Co substituting for Si at the coincidence interface of B20 CoSi(001) with Ti(0001), most stable site, one antisite atom per 1.15 nm², matched at 6:15 surface cells, rotated by 0°, Ti strained by 3.4% and -0.5% by DFT (r2SCAN) (remark: an idealized interface, with no sites tried inside the Ti; the partner has distorted; a lower structure may exist; the host has moments that may be an artifact; the interface was relaxed in a higher electronic state) -> shortest Co-Co distance from the antisite atom 2.37 Å, shortest Co-Si distance from the antisite atom 2.39 Å, shortest Co-Ti distance from the antisite atom 2.70 Å, Bader charge of the Co antisite atom -0.05 e, Hirshfeld magnetic moment of the Co antisite atom 1.71 μB, Voronoi volume of the Co antisite atom 12.4 Å³